Calculated properties

## Th diffusion along the coincidence interface of Ir(111) with TiN(001), matched at 16:11 surface cells, rotated by 4.3°, TiN strained by 3.6% and 0.3%
RPBE results
remark: the same calculation in r2SCAN missed its lab check; an idealized interface
relative stability of substitutional Th (energy above the lowest-energy Th state there): 0.00 eV
relative energy of the substitutional Th–vacancy pair on Ir sites, referenced to the most stable Th state there: 0.27 eV